Calculated properties

Q: What does r²SCAN give for Sr4SiGeO8 (F222) (+1.5% shear strain between [100] and [001])?
A: The lowest zone-center optical phonon frequency (negative if imaginary) is 68.83 cm-1.

Q: What does HSE06 give for VW3 (P4/mmm)?
A: The lowest zone-center optical phonon frequency (negative if imaginary) is 158.1 cm-1.

Q: What does HISS give for Mn2FeGa (P4/mmm) (remark: doubtful: it relaxed to a cell whose proportions differ from the given one's by over 8%)?
A: The lowest zone-center optical phonon frequency (negative if imaginary) is 153.7 cm-1.

Task: estimate the r²SCAN result for BaGaAlSe4 (P4/nbm) (-0.75% biaxial strain in the (001) plane).
Answer: lowest zone-center optical phonon frequency (negative if imaginary) 34.30 cm-1

Q: What does HSE06 give for Co3CuAl2 (P4mm) (remark: doubtful: it relaxed to a cell whose proportions differ from the given one's by over 8%)?
A: The lowest zone-center optical phonon frequency (negative if imaginary) is 96.33 cm-1.

Q: What does HISS+SOC give for Ta3In (P4/mmm) (-2.4% biaxial strain in the (100) plane)?
A: The lowest zone-center optical phonon frequency (negative if imaginary) is 113.3 cm-1.

Q: What does HSE12s give for Rh2ZnAl (P4/mmm)?
A: The lowest zone-center optical phonon frequency (negative if imaginary) is 142.2 cm-1.

Task: estimate the PBEsol result for 2-manganese tetraphosphide (P-1) (+2% biaxial strain in the (010) plane, other dimensions held).
Answer: lowest zone-center optical phonon frequency (negative if imaginary) 161.3 cm-1

Q: What does PET-OMat-S (machine-learned potential) give for VMo5 (Cmmm)?
A: The lowest zone-center optical phonon frequency (negative if imaginary) is 165.8 cm-1.

Q: What does PBEsol give for RuAu3 (P-6m2)?
A: The lowest zone-center optical phonon frequency (negative if imaginary) is 31.49 cm-1.

Q: What does PBEsol give for scandium arsenate (ScAsO4) (Cmmm)?
A: The lowest zone-center optical phonon frequency (negative if imaginary) is 109.5 cm-1.

Task: estimate the PET-OMat-S (machine-learned potential) result for Pt3Ni2Au (P4/mmm).
Answer: lowest zone-center optical phonon frequency (negative if imaginary) 53.15 cm-1

Task: estimate the PBEsol result for Ca3Al2Te6 (R3).
Answer: lowest zone-center optical phonon frequency (negative if imaginary) 37.89 cm-1

Q: What does r²SCAN give for Y2Sc2InN5 (R3m)?
A: The lowest zone-center optical phonon frequency (negative if imaginary) is 87.24 cm-1, the lattice thermal conductivity (κ_xx + κ_yy + κ_zz)/3 at 300 K is 8.582 W/(m·K), the κ_ph(300 K) perpendicular to the c axis is 9.684 W/(m·K), the lattice thermal conductivity parallel to c (300 K) is 6.379 W/(m·K) and the directionally averaged lattice thermal conductivity at 300 K without isotope scattering is 8.587 W/(m·K).

Task: estimate the SevenNet-l3i5 (machine-learned potential) result for CaZnPH (R-3m).
Answer: lowest zone-center optical phonon frequency (negative if imaginary) 79.81 cm-1

Q: What does SevenNet-l3i5 (machine-learned potential) give for SrCuBr4 (I4/mcm)?
A: The lowest zone-center optical phonon frequency (negative if imaginary) is 31.48 cm-1.

Q: What does PET-OMAD-S+D3(BJ) (machine-learned potential) give for Ga5Al2P3Sb4 (R3m) (at 4.5 GPa)?
A: The lowest zone-center optical phonon frequency (negative if imaginary) is 22.58 cm-1.

Task: estimate the HSE06 result for MnBeZn2O4 (I-42m) (-2.4% uniaxial strain along [110], other dimensions held).
Answer: lowest zone-center optical phonon frequency (negative if imaginary) 148.9 cm-1

Task: estimate the vdW-DF-C09 result for Na2AlGaTe4 (I-42m).
Answer: lowest zone-center optical phonon frequency (negative if imaginary) 69.17 cm-1

Q: What does PBEsol give for InGa2P3 (I-4m2) (at 4 GPa)?
A: The lowest zone-center optical phonon frequency (negative if imaginary) is 66.27 cm-1, the lattice thermal conductivity (κ_xx + κ_yy + κ_zz)/3 at 300 K is 43.10 W/(m·K), the κ_ph(300 K) perpendicular to the c axis is 49.13 W/(m·K) and the directionally averaged lattice thermal conductivity at 300 K without isotope scattering is 45.03 W/(m·K).

Q: What does r²SCAN give for Ga4NPAs2 (Amm2)?
A: The lowest zone-center optical phonon frequency (negative if imaginary) is 71.04 cm-1.

Task: estimate the PBEsol result for CoNiGe2Si2 (R-3m).
Answer: lowest zone-center optical phonon frequency (negative if imaginary) 90.44 cm-1

Q: What does CAM-B3LYP give for LaFeF6 (Fm-3m) (-1.6% biaxial strain in the (110) plane)?
A: The lowest zone-center optical phonon frequency (negative if imaginary) is -52.29 cm-1.

Q: What does HSE06 give for HfRuCoZn (F-43m)?
A: The lowest zone-center optical phonon frequency (negative if imaginary) is 173.8 cm-1.